- WMoTe4 (space group Cm): r2SCAN+rVV10 (remark: doubtful: it includes the strain energy of another functional's geometry) heat of formation -0.19 eV atom⁻¹
- ordered Mg₀.₂Cd₀.₄Zn₀.₄Te (space group R3m): r2SCAN+D3(BJ) (remark: doubtful: it includes the strain energy of another functional's geometry) heat of formation -0.61 eV atom⁻¹
- Ti₂HfN₃ (space group P-3m1): DFT-PBE heat of formation -1.72 eV atom⁻¹
- C49 ZrSi₂: DFT-PBE (remark: doubtful: it includes the strain energy of another functional's geometry) heat of formation -0.67 eV atom⁻¹; vs measured: formation enthalpy = -159.4 kJ/mol (orthorhombic, 298 K)
- AlInGa2As4 (space group Pm): DFT-r2SCAN heat of formation -0.46 eV atom⁻¹
- SiGe3N4O2 (space group P1): RPBE (remark: doubtful: it includes the strain energy of another functional's geometry) heat of formation -0.57 eV atom⁻¹
- AlNa₃GeSe (space group Ima2): RPBE+D3 (remark: doubtful: it includes the strain energy of another functional's geometry) heat of formation -0.50 eV atom⁻¹
- Pb4SeTe3 (space group P4/mmm): DFT (LDA) (remark: doubtful: it includes the strain energy of another functional's geometry) heat of formation -0.41 eV atom⁻¹
- ordered NaTa₀.₅Nb₀.₅O₃ (space group R3): DFT-PBE (remark: doubtful: it includes the strain energy of another functional's geometry) heat of formation -2.61 eV atom⁻¹
- L21 Co₂CrSi: MACE-MPA-0 (machine-learned potential) heat of formation -0.28 eV atom⁻¹
- CdCl₂ (space group R-3m): MACE-MPA-0 (machine-learned potential) (remark: doubtful: it includes the strain energy of another functional's geometry) heat of formation -1.21 eV atom⁻¹; vs measured: formation enthalpy = -392 kJ/mol, or -1.35 eV/atom (trigonal)
- ordered In₀.₂Ga₀.₄Al₀.₄Sb (space group R3m): DFT-PBEsol heat of formation -0.09 eV atom⁻¹
- LiNbS3 (space group R3c): DFT-PBE heat of formation -0.95 eV atom⁻¹
- VTiO₄ (space group Pmn2₁): DFT-PBE heat of formation -2.70 eV atom⁻¹
- AlBAsSb (space group R3m): DFT (LDA) (remark: doubtful: it includes the strain energy of another functional's geometry) heat of formation 0.35 eV atom⁻¹
- TaNi2 (space group I4/mmm): DFT-PBE heat of formation -0.34 eV atom⁻¹
- WTiC (space group P3m1): DFT-PBEsol (remark: doubtful: it includes the strain energy of another functional's geometry) heat of formation -0.53 eV atom⁻¹
- Cs4Au7Sn2 (space group R-3m): DFT-PBEsol heat of formation -0.33 eV atom⁻¹
- Mo₃TaN₄ (space group P-6m2): DFT-PBE (remark: doubtful: it includes the strain energy of another functional's geometry) heat of formation -0.60 eV atom⁻¹
- β-PbO, two-dimensional crystal, 1-layer: PBE+D3 heat of formation -1.03 eV atom⁻¹
- ordered W₀.₅Mo₀.₅S₁.₅Se₀.₅ (space group Pm): vdW-DF-cx (remark: doubtful: it includes the strain energy of another functional's geometry) heat of formation -0.96 eV atom⁻¹
- Al4SbAs3 (space group P-43m): LAK heat of formation -0.46 eV atom⁻¹
- NaBiSe2 (space group Fd-3m): DFT-PBE heat of formation -0.73 eV atom⁻¹
- ordered GaTe₀.₂₅Se₀.₅S₀.₂₅ (space group P2/m), two-dimensional crystal, 1-layer: PBE+D4 (remark: doubtful: it includes the strain energy of another functional's geometry) heat of formation -0.46 eV atom⁻¹